{"formula": "SrGa4O7", "sg": "C2/c, No. 15", "case": "+1.6% uniaxial deformation along [001]", "xc": "r2SCAN", "energy relative to the unstrained cell [meV/atom]": 1.635, "uniaxial stress, positive in tension [GPa]": 2.317}
{"formula": "macedonite (PbTiO3)", "case": "+1.5% shear deformation between [001] and [100]", "xc": "PBEsol", "energy relative to the unstrained cell [meV/atom]": 0.488, "shear stress [GPa]": 0.822}
{"formula": "GaAlNP", "sg": "P3m1", "case": "-2.25% uniaxial strain along [11-20]", "xc": "LDA", "energy relative to the unstrained cell [meV/atom]": 3.691, "uniaxial stress, positive in tension [GPa]": -3.807}
{"formula": "Pb4Cd2S3Se3", "sg": "C2/m, No. 12", "case": "+0.75% uniaxial deformation along [010]", "xc": "r2SCAN", "energy relative to the unstrained cell [meV/atom]": 0.311, "uniaxial stress, positive in tension [GPa]": 0.513}